DFT results

With rev-vdW-DF2, we obtain for the band of the O-H stretch of weakly hydrogen-bonded OH bonded to Si (the lower in wavenumber of 2 such; 2 modes per cell) at the reacting site before the step O-H* + Mo(NMe2)4 → O-Mo(NMe2)3* + HNMe2 on α-cristobalite SiO2(101) surface with 4.9 single silanol groups per nm² (A_cell = 1.6 nm²) (remark: such values missed their lab check in r2SCAN+rVV10) a harmonic vibrational frequency (intensity-weighted average) of 3539 cm-1.

Calculations on a gain peak (mostly the Si-H stretch of SiH3 bonded to O; the 3rd highest in wavenumber of 3 such) in the infrared difference spectrum (after less before, reacting groups only, field normal to the surface, 20 cm-1 line width) of the step O-H* + SiH3(NiPr2) → O-SiH3* + HNiPr2 on amorphous InGaZnO4 with 6.9 OH per nm² (1.2 nm² cell) with r2SCAN+rVV10 (remark: such values missed their lab check in r2SCAN+rVV10; one small patch, and a learned potential made the glass; the product may have lower forms) yield a harmonic vibrational frequency of 2123 cm-1.

With DFT (PBEsol), we obtain for the band of the antisymmetric N-H stretch of weakly hydrogen-bonded NH2 bonded to Si (one mode per cell) at the reacting site after the step N-H* + Hf(NEtMe)4 → N-Hf(NEtMe)3* + HNEtMe on β-Si3N4(0001) surface terminated with 6.0 NH2 and 6.0 NH per nm² (A_cell = 1.5 nm²) (remark: such values missed their lab check in r2SCAN+rVV10; the product may have lower forms) a harmonic vibrational frequency of 3498 cm-1.

Calculations on the band of the torsion of CH3 bonded to C (2 modes per cell) at the reacting site after the step Si-H* + Mo(NtBu)2(NMe2)2 → Si-Mo(NtBu)2(NMe2)* + HNMe2 on 2×1-reconstructed (100) face of silicon with one hydrogen atom chemisorbed on every dimer atom (A_cell = 1.2 nm²) with rev-vdW-DF2 (remark: the product may have lower forms) yield a harmonic vibrational frequency (intensity-weighted average) of 285 cm-1.